Computed values

Experiment gives unstrained AgCl (Fm-3m) an electron mass of 0.43 m_e (polaron). According to r²SCAN+rVV10, chlorargyrite (AgCl) (+4.5% shear, axes [001] and [110]) has an electron effective mass of 0.28 m_e. At the SCAN level, ordered W0.5Mo0.5B2 in P-3m1 (P-3m1 ordering, 14% unlike pairs) shows a N(E) within ~0.4 eV of EF of 0.268 states/eV per atom. At the PBE+D3(BJ) level, Al2SrB2S7 in R32 shows an E_form of -1.0 eV/atom. At the GGA-PBE level, LaMn4Ga8 in I4/mmm shows a magnetic moment of 0.7 μB per atom.